Crystal & Space group & Case & Method & Computed band gap [eV] \\
\hline
V2Se3 & P-31c & - & PBEsol+DMFT & 0.00 \\
Ti2PdNiSi4 & Pm & -1.2% uniaxial strain along [010] & HSE06 & 0.00 \\
TaNbS & P4mm & - & r2SCAN+D3(BJ) & 0.00 \\
SnAsSe & Pnna & - & B1WC & 2.00 \\
In3Ga4AlAs8 & Pm & +1% biaxial strain in the (010) plane & evGW0@r2SCAN & 0.64 \\
Nb$_{4}$Mo$_{8}$IrRh$_{3}$ & Cm & (001) biaxial strain, ε = +1.5% & HSE06 & 0.00 \\
CuO$_{2}$F & C222$_{1}$ & in the AuO$_{2}$F lattice & rev-vdW-DF2 & 0.38 \\
C$_{16}$H$_{11}$N$_{3}$ & P$\bar{1}$ & under 2 GPa & HSE06+D3 & 2.37 \\